First-principles data

Crystal & Space group & Theory & Magnetic moment [μB per atom] \\
\hline
Ba2CeO4 & Imma & DFT-r2SCAN & 0.00 \\
LaTaON$_2$ & Ima2 & r2SCAN+D4 & 0.00 \\